r²SCAN predicts that a neutral v_Zn center (site 2 of 3) in Pt2Cu3Zn3 (space group Pmmm, #47) (32-site supercell, all Δμ = 0 relative to the elemental phases) has a formation enthalpy of 1.06 eV.

r2SCAN+rVV10 gives a neutral v_Ni center (next to 6 Al, 2 Cu and 4 Ni) in Ni3CuAl2 (space group Cmmm, #65) (36-site supercell, all Δμ = 0 relative to the elemental phases) (remark: doubtful: it includes the strain energy of another functional's geometry) a formation enthalpy of 1.58 eV.

HSE gives a neutral v_Sc center (next to 1 B and 5 Cl) in Sc4BBrCl4 (space group C2/m, #12) (30-site supercell, all Δμ = 0 relative to the elemental phases) (remark: doubtful: it includes the strain energy of another functional's geometry) a formation enthalpy of 1.36 eV.

PET-OMat-S+D3(BJ) (machine-learned potential) predicts that a neutral Cd_i center in K2CdSn (space group Cmcm, #63) (32-site supercell, all Δμ = 0 relative to the elemental phases) has a formation enthalpy of 1.07 eV.

r²SCAN gives a neutral Au vacancy (site 1 of 5) in Au12Ag3Zn (space group P4/mmm) (32-atom cell, from the pure elements) a formation enthalpy of 0.72 eV.

HSE predicts that a neutral Mg_Sb center in Mg7Sb (space group P-6m2, #187) (Mg-rich limit, 48-atom supercell) (remark: doubtful: it includes the strain energy of another functional's geometry) has a formation enthalpy of 0.22 eV.

GGA-PBEsol predicts that a neutral Fe_Pt center in Fe5CoPt2 (space group I4/mmm, #139) (32-site supercell, all Δμ = 0 relative to the elemental phases) has a formation enthalpy of 1.02 eV.

BEEF-vdW predicts that a neutral Sc vacancy in CaScCu2Ge2 (space group P-3m1) (24-atom cell, from the pure elements) (remark: doubtful: it includes the strain energy of another functional's geometry) has a formation enthalpy of 2.58 eV.

r2SCAN+SOC gives a neutral v_Pd center (13-fold site) in Pd3Al (space group P4/mbm, #127) (Pd-rich limit, 32-atom supercell) (remark: doubtful: it includes the strain energy of another functional's geometry) a formation enthalpy of 1.56 eV.

SevenNet-l3i5 (machine-learned potential) gives a neutral v_Na center in sodium hexafluorobismuthate (space group R-3, #148) (32-site supercell, all Δμ = 0 relative to the elemental phases) a formation enthalpy of 6.53 eV.

r²SCAN predicts that a neutral v_Zn center (site 4 of 5) in Hg3Zn5SSe7 (space group Pm, #6) (32-site supercell, all Δμ = 0 relative to the elemental phases) has a formation enthalpy of 3.35 eV.

r²SCAN predicts that a neutral v_Ti center in TiNi2Al (space group P63/mmc, #194) (32-site supercell, all Δμ = 0 relative to the elemental phases) has a formation enthalpy of 4.22 eV.